Compound  Symmetry  System  Functional  Remark  Result
CdAt2  P-3m1  sheet, 3 layers  HSE06+D3  -  calculated band gap E_g 2.41 eV
monoclinic Rb2H2Te (010)  C2/c  5.9 Å film  DFT-HSE06  -  ionization potential (IP) 3.72 eV
SrCu2Se2  P-3m1  (11-20) surface, 6.2 Å film  HISS  -  calculated band gap E_g 2.26 eV
Hf2Co7NiGa6  Fmm2  -  DFT-r2SCAN  -  589 nm reflectivity 50.57 %; real part of the complex refractive index at 589 nm 3.493; 589 nm extinction coefficient 2.842; real part of the complex refractive index at 193 nm 2.009; 193 nm extinction coefficient 2.184
CsLiCdTe2  I-4m2  Rb substituting for Cs, 1 in 9  DFT-r2SCAN  -  energy of substitution 0.20 eV
Cu3N  Pm-3m  V substituting for Cu, 1 in 24  PET-OMat-S (machine-learned potential)  -  energy of substitution 0.45 eV
orthorhombic Ni2PtCo3Mn2  Cmmm  -  DFT-PBEsol  -  formation enthalpy -0.03 eV per atom
hexagonal CoNb3Hf3Sb2  P-62m  -  DFT-PBEsol  -  formation enthalpy -0.34 eV per atom
monoclinic Sr2ZnPBi (010)  P21/m  4.5 Å film  DFT-HSE06  -  electron affinity χ 2.72 eV
trigonal SnPbS2  P3m1  neutral vacancy on the Pb sublattice, 36-atom cell, from the pure elements  rVV10  -  formation enthalpy 1.44 eV
tetragonal AlAu4Ti3 (100)  I4/mmm  4.4 Å film  DFT-PBEsol  -  average nearest-neighbor distance 2.657 angstrom; distance between the top and bottom atomic planes of the slab 2.322 angstrom; shortest nearest-neighbor distance 2.603 angstrom
monoclinic SnTiZrHfS8  P2/m  -  DFT (LDA)  doubtful: it includes the strain energy of another functional's geometry  ΔE_mix vs. P2/m HfZrSn2S8 and P2/m HfZrTi2S8 8.081 meV atom⁻¹
BaGaSbF  P4/nmm  (100) surface, 9.6 Å film  r²SCAN+D3(BJ)-ATM+SOC  -  electron affinity χ 3.07 eV
trigonal Ga2Pt2Rh  P-3m1  neutral Rh on the Ga site, 45-atom cell, from the pure elements  DFT-PBEsol  -  formation enthalpy 3.07 eV
monoclinic AlGa3BAs5 (010)  Cm  7.7 Å film  DFT-HSE06  -  average nearest-neighbor distance 2.284 angstrom; distance between the top and bottom atomic planes of the slab 6.506 angstrom; shortest nearest-neighbor distance 2.039 angstrom
TiIrAl5  P4/mmm  -  PBEsol+DMFT  -  max. long-lived d moment (PM state) 0.220 μ_B; maximum equal-time d-shell moment 1.665 μ_B
tetragonal SnSrRb2Te4 (001)  I-42m  15.9 Å film  DFT-PBEsol  -  calculated smallest direct gap 1.053 eV
orthorhombic AlGaInSb3  Amm2  -  PET-OMat-S (machine-learned potential)  -  V/N 25.6 A^3/atom
Ti4Co7Ge6  Im-3m  Si substituting for Ge, 1 in 12  DFT-r2SCAN  -  lattice constant a 7.578 angstrom; doped-site bond distance d_avg, averaged over the 5 nearest neighbours 2.300 angstrom; per-atom volume change ΔV/V_0 -0.496 %
hexagonal CoKCl3 (10-10)  P63/mmc  17.7 Å film  DFT-HSE06  -  average nearest-neighbor distance 2.627 angstrom; distance between the top and bottom atomic planes of the slab 15.96 angstrom; shortest nearest-neighbor distance 2.425 angstrom
trigonal VTi3C2Sb2 (11-20)  P3m1  4.8 Å film  DFT-HSE06  -  calculated band gap E_g 0.00 eV
orthorhombic Sc5Ge2Te2  Cmce  neutral vacancy on the Te sublattice, 36-atom cell, from the pure elements  DFT-r2SCAN  -  formation enthalpy 4.15 eV
Ba2RuInO6  Fm-3m  -  DFT-HSE06  not the ground state  calculated largest spacing between adjacent energy levels near the Fermi level 2.408 eV; calculated energy gap between occupied and unoccupied states 2.408 eV; largest local magnetic moment (spin contribution) 1.844 μ_B
tetragonal tantalum dioxide (110)  I41/a  6.8 Å film  SG4  -  ionization potential (IP) 4.19 eV